First-principles data

PBEsol on HSE06 geometries gives Pt in an interstitial position (Ptᵢ) in c-silicon (charge +1, spin 1/2, about C2h symmetry, nucleus: Si with 4 Si at 2.36 to 2.37 Å, 5.96 Å from the atom with the most spin, mean of 4 alike) (remark: probably depends on the cell's size) a Voronoi spin population of the atom of 0.011 electrons.